Computed values

evGW@r2SCAN predicts that Te substituting for Se (site 4 of 5) in WMo3S3Se5 (Pm) (1 in 10) has a calculated largest energy gap near the Fermi level of 1.315 eV and a calculated HOMO-LUMO gap of 1.315 eV.
HSEsol predicts that InTe (R-3m) has an electron band mass of 0.10 mₑ. Experiment gives InTe (tetragonal, I4/mcm) an electron mass of 0.09 m_e.
HSE06 gives Cs2CdGeS3O (P1) (remark: doubtful: the cell and its end members may not have kept one structure) an E_mix (ref. Cs2CdGeO4 and Cs2CdGeS4, both I-4) of 5.361 meV/atom.
LDA gives CaPb2Te3(0 1 0) surface (Immm) (6.4 Å thick film) a calculated min. direct gap of 1.286 eV.
vdW-DF-cx predicts that the H(i)^0 defect in MgGeP2O8 (C2/m) (48 atoms per supercell) (remark: doubtful) has a net spin magnetic moment per cell of 0.415 μB and a maximum local spin moment of 0.078 μB.
r2SCAN+rVV10 gives Y4Fe4InGa (C2/m) a heat of formation of -0.01 eV/atom.
r2SCAN+rVV10 predicts that Sn2NiF6(10-10) surface (P-3) (15.2 Å thick film) has a net magnetization of 0.22 Bohr magnetons per atom.
r2SCAN gives HfZr2Se4 (P1) a ρ_calc of 7.133 g/cm3, a mean NN distance of 2.683 angstrom, a unit-cell edge length a of 7.353 angstrom, a cell length b of 7.400 angstrom, a unit-cell parameter c of 7.484 angstrom and an avg. distance from Zr to its 6 NNs of 2.759 angstrom.
HSE06 gives MgIn2As2(11-20) surface (P63/mmc) (8.1 Å thick film) an ionisation energy of 4.46 eV.
r2SCAN+rVV10 predicts that the Vac(Cr)^0 defect in V2CrCo (P4/mmm) (32 atoms per supercell) (remark: doubtful) has a N(E) within ~0.4 eV of EF of 0.788 states/eV per atom, an electron spin polarization in an energy window around EF of 55.85 %, a net spin magnetic moment per cell of 9.074 μB and a maximum local spin moment of 1.358 μB.
r2SCAN predicts that Ti4Ru5Sn(1 1 0) surface (P4/mmm) (8.7 Å thick film) has a mean NN distance of 2.566 angstrom, a height difference between the highest and lowest nuclei in the film of 7.509 angstrom and a smallest interatomic separation of 2.519 angstrom.
PBEsol predicts that the Te(Br) defect in RbBrF2 (P63/mmc) (on 1 of 8 sublattice sites) has a net spin magnetic moment per cell of 1.002 μB.
LDA+U gives BaMnWO6(11-20) surface (P312) (5.1 Å thick film) an ionisation energy of 6.61 eV.
r2SCAN gives P substituting for As in LaPtAs (P63/mmc) (1 in 12) a unit-cell edge length a of 4.365 angstrom, a unit-cell parameter c of 16.32 angstrom, a mean dopant-site bond length (CN = 3) of 2.415 angstrom and a volume change per atom of -0.441 %.
EV93 predicts that Pb5CdSe3Te3 (P3m1) has a calculated largest energy gap near the Fermi level of 0.898 eV and a calculated HOMO-LUMO gap of 0.898 eV.
r2SCAN+D3(BJ) predicts that Cs2PtCl2Br2 (Pmm2) has an atomic volume of 38.4 Å^3/atom.